Within DFT-r2SCAN, ZrO2 (polar orthorhombic, No. 29) doped with Sr and Nb on 6.25% and 12.5% of the cation sites respectively (stress-free, one SQS (Zr26Nb4Sr2O64), homogeneous switching, polar layers become spacers and spacers become polar) (remark: not checked against measurements) is found to have an energy of the reversed state relative to the start, with the dopants left in place of 4.9 meV per formula unit and a spontaneous polarization (half the charge switched along c) of 44.5 μC/cm².

Within PBEsol ΔSCF on r2SCAN+rVV10 geometries, a C atom (bonded to 3 H and C; one of 4 alike) of intact adsorbed Hf(NEtMe)4 on hydroxylated monoclinic (-111) HfO2 with surface densities of 2.3 × 10¹⁴ cm⁻² terminal OH, 2.3 × 10¹⁴ cm⁻² bridging OH and 2.3 × 10¹⁴ cm⁻² H2O (adsorbate coverage of 0.76 per nm²) (remark: its lab check passed, but had no case like this; at best metastable, as a reacted form is lower; a bond of the surface opens) is found to have a core-level C 1s binding energy (from the vacuum level of the adsorbate-free surface, calibrated to one measured line) of 289.61 eV.

Within HSE06 + one-dimensional multiphonon theory, Pt on Zr's site in monoclinic ZrO2 (P21/c) (net spin 0 μB at charge 0 and 1 μB at charge -1) (remark: one charge is never the lowest (negative U); the host also self-traps holes; other routes probably dominate; depends on where the coupling is taken; such values missed their lab check badly, and real capture can be far faster) is found to have a direct multiphonon capture cross-section at 300 K (hole capture at charge -1) of 4.3e-21 cm², a direct multiphonon capture cross-section at 150 K (hole capture at charge -1) of 8.8e-22 cm², a direct multiphonon capture cross-section at 450 K (hole capture at charge -1) of 3.2e-20 cm², a direct multiphonon capture coefficient at 300 K (hole capture at charge -1) of 2.8e-14 cm³/s and an activation energy of the capture cross-section near 300 K (hole capture at charge -1) of 0.11 eV.

The band of the Hf-S stretch of S bonded to Ge and Hf (mixed with the Ge-S stretch of S bonded to Ge and Hf; one mode per cell) at the reacting site after the step S-H* + HfCl4 → S-HfCl3* + HCl on Ge(100)-2×1 saturated with one SH and one H per dimer (SH groups aligned on one side of the row) (cell covering 1.3 square nanometres) was studied in rev-vdW-DF2 (remark: not checked against measurements; the product may have lower forms), where its infrared intensity (per cell, field normal to the surface) equals 0.2 km/mol.

Within DFT-r2SCAN, Fe on Si's site at the perfect 60° dislocation in Si (Fd-3m) (Burgers vector 1/2⟨110⟩, line along ⟨110⟩, glide plane (111), core structure: glide set, with a 5/7 ring and its core atoms paired along the line, one defect per 15.4 Å of line) is found to have a distance from Fe to its nearest atom (in the bulk, charge -1) of 2.37 Å, a Löwdin charge of Fe (in the bulk, charge -1) of 0.96 e and a Hirshfeld moment of Fe (in the bulk, charge -1) of 3.45 μB.

An oxygen-on-nitrogen substitution neighboring a beryllium-on-aluminum substitution in AlN (charge 0, atom: Be with 3 N at 1.72 Å, part of the defect) was studied in r2SCAN ΔSCF (remark: such values missed their lab check, which had only other elements), where its core-level Be 1s binding-energy shift (relative to Be on Al's site at charge -1) equals 0.89 eV.

Br trapped at a vacancy of Al in IrAl (Pm-3m) (Br next to 8 Ir and 6 Al, including the vacancy's formation, Br taken from Br2 gas, removed Al referred to the pure element) was studied in RPBE on rescaled r2SCAN geometries (remark: not checked against measurements; the real crystal is probably full of vacancies, unlike this ideal one), where its solution energy (without zero-point energy) equals 6.38 eV and its solution energy (with zero-point energy from r2SCAN) equals 6.40 eV.

Within rev-vdW-DF2, the band of the Si-O stretch of OH bonded to Si (mixed with the motion of the slab's own bonds; 3 modes per cell) at the reacting site before the step Hf-O-H* + ZnEt2 → Hf-O-ZnEt* + C2H6 (earlier: HfCl4 binds at O-H and loses Cl as HCl, then H2O replaces the grafted group's Cl with OH, releasing HCl (three times)) on α-cristobalite SiO2(101) with a single-silanol density of 4.9 nm⁻² (cell covering 1.6 square nanometres) (remark: such values missed their lab check in r2SCAN+rVV10) is found to have a harmonic wavenumber (intensity-weighted mean) of 926 cm-1.

Within PBEsol ΔSCF on r2SCAN+rVV10 geometries, an Al atom (in CH4AlO; bonded to O and C, and to 2 O of the surface) of the adsorbed product of the step O-AlMe2* + H2O → O-AlMe(OH)* + CH4 (earlier: AlMe3 monomer binds at O-H and loses Me as CH4) on hydroxyl-covered hexagonal La2O3(0001) bearing 10.0 OH groups per square nanometer (adsorbate coverage of 0.83 per nm²) (remark: not checked against measurements; one of several forms of this termination; the surface is metastable, as it has a lower form; the product may have lower forms; a little less sure, as it converged slowly) is found to have a core-level Al 2p3/2 binding-energy shift (relative to Al bonded to 3 C in gaseous AlMe3) of -2.45 eV.

A nitrogen interstitial neighboring a sulfur-on-carbon substitution in 4H-CSi (4H polytype, charge +1, C1 symmetry, local vibrational mode: the 2nd highest of 2 found about its light atoms) was studied in DFT-r2SCAN (remark: may lie within the host's longitudinal optical band), where its harmonic wavenumber equals 984 cm-1, its harmonic wavenumber (¹⁵N in place of ¹⁴N at the defect's N) equals 976 cm-1 and its harmonic wavenumber (¹³C in place of ¹²C at a C 1.43 Å from the defect's N) equals 976 cm-1.

interstitial O in amorphous In-Ga-Zn oxide (In:Ga:Zn = 1:2:1) (at a site where it rests at charge 0 as a peroxide ion, with O bonded to In at 2.11 Å, Zn at 2.11 Å, and O bonded to Ga at 1.85 Å, In at 2.32 Å) was studied in HSE06 (relaxed in HSE06) (remark: a learned potential made the glass; not checked against measurements, and a related check on crystals missed; one site in one model), where its effective correlation energy U equals -0.30 eV.

Within rev-vdW-DF2, the reaction Ni(tmeda)(CH3)Cl* → Ni(tmeda)Cl* + CH3* on Al-terminated NiAl(100) (tmeda: tetramethylethylenediamine) (remark: this method missed its lab check; a bond is so stretched that an adsorbate may be little more than its pieces; the saddle has no imaginary mode on a rigid slab) is found to have an activation barrier from the adsorbed reactant of 0.32 eV.

an extra Ru atom in amorphous As2Se3 (charge +3, mean over cells' lowest sites) was studied in DFT-r2SCAN (remark: a learned potential made the glass; charge or spin leaves the guest in some cells; the guest binds to a flaw of the glass in some cells), where its Bader charge of Ru equals 0.36 e and its net spin moment equals 1 μB.

S at the Mo(110)/TaN(0001) coincidence interface with N-terminated WC-type TaN (Γ = 1/1.05 atoms/nm², 15:14 interface supercell, twisted by 0.4°, TaN lattice strained 1.4% and -0.7%) was studied in DFT-r2SCAN (remark: not checked against measurements; an idealized interface, with no sites tried inside the TaN; the fracture surfaces are metastable; the host has moments that may be an artifact), where its free-surface segregation energy from a substitutional site in bulk Mo (negative if bound) (solute on the TaN fracture surface) equals -2.82 eV.

Within DFT-PBEsol, the band of the bend of SiH bonded to two Cl and N (mixed with the bend of NH bonded to two Si; the higher in wavenumber of 2 such; one mode per cell) at the reacting site after the step N-H* + SiHCl3 → N-SiHCl2* + HCl on β-Si3N4(0001) functionalized with NH2 at 6.0/nm² and NH at 6.0/nm² (cell covering 1.5 square nanometres) (remark: such values missed their lab check in r2SCAN+rVV10; the product may have lower forms) is found to have a harmonic wavenumber of 804 cm-1.

HBr on the Al-terminated (110) surface of Al3Ta precovered with 7.2 Br/nm² (1.4 nm² of surface per periodic cell) was studied in rev-vdW-DF2 (remark: this method missed its lab check on clean surfaces; the surface itself rearranges; the layer has a lower arrangement that the search missed; may include a further rebuilding of the surface), where its adsorption energy (negative if bound) equals -0.24 eV and its change in adsorption energy from the clean surface (positive if weaker) equals 0.07 eV.

Within DFT-r2SCAN, an interstitial H atom near the interface of a Si2N2O layer on Si(001) (depth of 4.5 Å in amorphous Si2N2O from interface 2, 1 N neighbor(s) in charge state +1, 1 N neighbor(s) in charge state -1) (remark: one site in one model; one charge is only metastable; its rebonding leaves an atom further out short of a bond; the H stays a proton, with its electrons on the stack's own atoms; its depth differs with its charge; the same calculation in HSE06 missed its lab check) is found to have a transition level above valence band of Si (+1/-1) of 1.36 eV and a transition level above valence band of Si (0/-1) of -0.86 eV.

SrHfO3 (perovskite, 8 f.u.) with Bi-for-Sr substitution (×2) and Sr vacancy (×1) (Pm-symmetry configuration, lowest in energy of those found, stress σ = 0, pseudocubic directions with c ≥ b ≥ a) was studied in r2SCAN+rVV10 (remark: not checked against measurements; the cell is polar, so this may be a frozen ferroelectric's response; includes local shifts around the defects), where its ionic polarization from formal charges equals 8.4 μC/cm².

Sb interstitial in a-SiBCN with 8% H (charge state 0, averaged over cells) was studied in DFT-r2SCAN (remark: not checked against measurements; the glass is a bond-switching model; charge or spin leaves the guest in some cells; the guest binds to a flaw of the glass in some cells; may be too low, as a lower state was found), where its barrier to migrate 10 Å from its lowest site equals 2.58 eV.

A Zn atom (bonded to 4 O; 3.66 Å from the defect) at an O vacancy with one H 2.8 Å away (charge -1; as H on metal; the missing O was bonded to 3 Ga; the metals nearest to the vacant site are Ga at 1.5 Å, Ga at 1.6 Å, Ga at 2.5 Å, Zn at 3.3 Å and Zn at 3.7 Å) in amorphous GaZnO_x (Ga/Zn = 1/2) was studied in DFT-r2SCAN (remark: such values missed their lab check; a learned potential made the glass; metals trap two of the electrons, and in HSE06 such forms are almost never as stable as charge +1), where its quadrupole coupling C_Q of ⁶⁷Zn equals 26.2 MHz and its field-gradient asymmetry η equals 0.80.

Within r2SCAN+rVV10 with HSE06 band edges, a titanium-on-germanium substitution in ordered GeSe0.25S0.75 (No. 2) (ordered alloy, Wyckoff position 2i, coordinated by 3 S at an average distance of 2.44 Å) (remark: less sure for a partly filled d or f shell; a charge may not be stable; this method missed its lab check) is found to have a transition level above valence band (+2/+1) of 0.05 eV, a transition level below conduction band (+2/+1) of 1.57 eV, a transition level above valence band (0/-2) of 1.32 eV and a transition level below conduction band (0/-2) of 0.29 eV.

AlN, layered hexagonal, buckling suppressed by constraint, cation-site dopants Ca (16.7%) and Ti (16.7%) (epitaxial constraint: wurtzite-phase (0001), biaxial strain -2%, single quasirandom configuration, Al32Ca8Ti8N48) was studied in r2SCAN+rVV10, where its effective coordination number of Al equals 3.3, its mean bond length of Al equals 1.809 Å, its effective coordination number of Ca equals 4.4, its mean bond length of Ca equals 2.171 Å, its effective coordination number of Ti equals 3.6 and its mean bond length of Ti equals 1.876 Å.

Within DFT-r2SCAN, interstitial phosphorus in GaP (μ_tot(q = +1) = 0 μB, μ_tot(q = 0) = 1 μB, q = +1 in a metastable atomic configuration) is found to have a mass-weighted displacement ΔQ between the charge states (+1/0) of 4.33 amu^½ Å and a largest displacement of an atom between the charge states (+1/0) of 0.33 Å.

Within DFT-r2SCAN, an O atom (bonded to 3 In and 1 Ga; 3.18 Å from the defect) at an O vacancy with one H 4.3 Å away (charge +1; as H on metal; the missing O was bonded to 1 In and 2 Ga; the metals nearest to the vacant site are Ga at 1.9 Å, In at 2.0 Å, Ga at 2.3 Å, In at 2.9 Å and Ga at 3.5 Å) in amorphous In-Ga oxide (In:Ga = 1:2) (remark: not checked against measurements; a learned potential made the glass; without the cell's charged background, about 0.2 eV higher per unit of positive charge; with the core hole its sign may differ) is found to have an initial-state O 1s binding-energy shift (relative to its element's mean in the defect-free film) of 0.29 eV and an initial-state O 1s binding-energy shift (relative to the same atom without the defect) of 0.07 eV.